| formula | theory | result |
|---|---|---|
| cubic BaSe(100) with an orthorhombic AuSn<sub>4</sub>(010) overlayer | r2SCAN+rVV10 | shortest distance across 2.66 Å; interface dipole 0.755 eV |
| orthorhombic LaFeO<sub>3</sub>(110) with a tetragonal NbPd<sub>3</sub>(112) overlayer | r2SCAN+rVV10 | shortest distance across 1.88 Å; interface dipole 1.13 eV |
| trigonal SiO<sub>2</sub>(01-11) with an ε-ZnO<sub>2</sub>H<sub>2</sub>(001) overlayer | r2SCAN+rVV10 | shortest distance across 1.64 Å |
| perovskite LaLuO<sub>3</sub>(100) with a cubic ScAl<sub>3</sub>(110) overlayer | r2SCAN+rVV10 | shortest distance across 1.96 Å; interface dipole 0.766 eV |
| trigonal BaZnO<sub>2</sub>(10-10) with a 1T-PtTe<sub>2</sub>(0001) overlayer | r2SCAN+rVV10 | shortest distance across 2.36 Å; interface dipole 0.0219 eV |
| tetragonal BaTiO<sub>3</sub>(110) with a rhombohedral PdCoO<sub>2</sub>(01-12) overlayer | r2SCAN+rVV10 | shortest distance across 1.88 Å; interface dipole 1.28 eV |
| pyrochlore Lu<sub>2</sub>Sn<sub>2</sub>O<sub>7</sub>(110) with a fcc Ag(110) overlayer | r2SCAN+rVV10 | shortest distance across 2.35 Å; interface dipole 0.00216 eV |
| trigonal SiO<sub>2</sub>(10-10) with a trigonal SrSb<sub>2</sub>O<sub>6</sub>(10-11) overlayer | r2SCAN+rVV10 | shortest distance across 1.65 Å; interface dipole -1.87 eV |
| R-3m PtCoO2(01-12) on Pnnm InS(101) | r2SCAN+rVV10 | shortest distance across 2.37 Å; interface dipole 0.528 eV |
| P63/mmc Co(0001) on P63/mmc TlInS2(0001) | r2SCAN+rVV10 | shortest distance across 2.61 Å; interface dipole 1.28 eV |
| tetragonal Ag<sub>2</sub>BaGeS<sub>4</sub>(001) with a cubic TiC(100) overlayer | r2SCAN+rVV10 | shortest distance across 2.29 Å; interface dipole -0.185 eV |
| orthorhombic Li<sub>2</sub>PdO<sub>2</sub>(001) with a monoclinic MoO<sub>2</sub>(100) overlayer | r2SCAN+rVV10 | shortest distance across 1.82 Å; interface dipole 1.44 eV |
| SiO<sub>2</sub>(001) (P4<sub>1</sub>2<sub>1</sub>2) with a scheelite-type ZrGeO<sub>4</sub>(001) overlayer | r2SCAN+rVV10 | shortest distance across 1.66 Å; interface dipole -1.84 eV |
| ferroelectric orthorhombic HfO<sub>2</sub>(110) with a tetragonal Ta<sub>2</sub>Si(101) overlayer | r2SCAN+rVV10 | shortest distance across 1.97 Å; interface dipole 0.912 eV |
| Pm-3m SrMg(100) on R-3m LaCuO2(01-12) | r2SCAN+rVV10 | shortest distance across 2.00 Å; interface dipole 1.33 eV |
| Pm-3m CoGa(110) on F-43m BN(110) | r2SCAN+rVV10 | shortest distance across 1.95 Å; interface dipole -0.231 eV |
| trigonal CaCd<sub>2</sub>P<sub>2</sub>(0001) with a fcc Au(111) overlayer | r2SCAN+rVV10 | shortest distance across 2.61 Å; interface dipole 1.31 eV |
| trigonal Er<sub>2</sub>O<sub>2</sub>Se(01-11) with a C15 YPt<sub>2</sub>(110) overlayer | r2SCAN+rVV10 | shortest distance across 2.17 Å; interface dipole 0.899 eV |
| wurtz-stannite Cu<sub>2</sub>ZnSiS<sub>4</sub>(010) with a trigonal TiSe<sub>2</sub>(0001) overlayer | r2SCAN+rVV10 | shortest distance across 2.51 Å; interface dipole 0.412 eV |
| monoclinic SrGa<sub>4</sub>O<sub>7</sub>(001) with an orthorhombic ZrTe<sub>5</sub>(021) overlayer | r2SCAN+rVV10 | shortest distance across 1.98 Å; interface dipole 0.153 eV |
| chalcopyrite CaGeN<sub>2</sub>(110) with a tetragonal YB<sub>4</sub>(100) overlayer | r2SCAN+rVV10 | shortest distance across 1.41 Å; interface dipole 0.358 eV |
| cubic Si(100) with a cubic HoTe(100) overlayer | r2SCAN+rVV10 | shortest distance across 2.86 Å; interface dipole -1.45 eV |
| P63/mmc Mg(10-11) on I-42d MgSiAs2(100), fit 3 | r2SCAN+rVV10 | shortest distance across 2.57 Å; interface dipole -0.429 eV |
| cubic Si(111) with a cubic C(111) overlayer | r2SCAN+rVV10 | shortest distance across 1.95 Å |